Simulation summary

Compound	Space group	experiment	Method	Result
alpha-CsCl	Pm-3m, no. 221	band gap = 8.3 eV	DFT-HSE06	calculated Eg 6.63 eV
zinc-blende BeSe	-	-	MACE-MPA-0 (machine-learned potential)	volume 17.8 Å^3/atom